Computed values

Calculations on BaIr3Zn2 in P6/mmm, no. 191 with DFT (r2SCAN) yield a Bader partial charge averaged over Ba sites of 1.28 e, a Bader partial charge averaged over Ir sites of -0.69 e and a Bader partial charge averaged over Zn sites of 0.40 e. Calculations on IrInGa in P-62m, no. 189 with DFT (r2SCAN) yield a DOS at E_F of 0.36 per eV per atom.